Calculated properties

| formula | case | method | remark | result |
|---|---|---|---|---|
| AlH(CH3)2 adsorbed on Al-terminated Al3Ta(110) precovered with 3.6 N(CH3)2 per nm² | 1.4 nm² cell | rev-vdW-DF2 | - | shortest bond from adsorbate Al to surface Al 2.63 Å; shortest bond from adsorbate Al to surface Ta 2.83 Å; shortest bond from adsorbate C to surface Al 2.21 Å; shortest bond from adsorbate H to surface Al 1.74 Å; longest Al-C bond length within the adsorbate 2.23 Å; Al-H bond length within the adsorbate 1.81 Å |
| Al(CH3)F2 adsorbed on the ZrAl3(110) surface, D0₂₃ structure, Al-terminated | - | rev-vdW-DF2 | - | shortest bond from adsorbate Al to surface Al 2.85 Å; shortest bond from adsorbate Al to surface Zr 2.98 Å; shortest bond from adsorbate F to surface Al 1.87 Å; Al-C bond length within the adsorbate 1.96 Å; C-H bond length within the adsorbate 1.10 Å; Al-F bond length within the adsorbate 1.86 Å |
| AlH3(N(CH3)3) on Mo(110) with 14.3 Al nm⁻² preadsorbed | supercell area of 1.12 nm² | rev-vdW-DF2 | - | shortest bond from adsorbate Al to surface Al 2.48 Å; shortest bond from adsorbate H to surface Al 1.72 Å; Al-N bond length within the adsorbate 2.04 Å; longest C-N bond length within the adsorbate 1.49 Å; longest Al-H bond length within the adsorbate 1.85 Å |
| AlH(CH3)2 adsorbed on (110)-oriented, Al/Co-terminated CoAl after predeposition of 14.3 Al atoms per nm² | supercell area of 0.91 nm² | rev-vdW-DF2 | it may split as it lands | shortest bond from adsorbate Al to surface Al 2.64 Å; shortest bond from adsorbate C to surface Al 2.27 Å; shortest bond from adsorbate H to surface Al 1.74 Å; longest Al-C bond length within the adsorbate 2.12 Å; Al-H bond length within the adsorbate 1.80 Å |
| Al(CH2CHCH2)Cl* on Al-terminated NiAl(100) | - | rev-vdW-DF2 | - | shortest bond from adsorbate Al to surface Al 2.70 Å; shortest bond from adsorbate C to surface Al 2.03 Å; C-C bond length within the adsorbate 1.55 Å; Al-C bond length within the adsorbate 2.39 Å; Al-Cl bond length within the adsorbate 2.15 Å |